Calculated properties

orthorhombic Mg₃Zn₅Te₈ in Pmm2 (ordering with Pmm2 symmetry, 58% of pairs unlike) was studied in DFT-PBE (remark: doubtful: it includes the strain energy of another functional's geometry), where its ΔE relative to the Pmm2 ordered structure (54% unlike pairs) equals -1.671 meV atom⁻¹.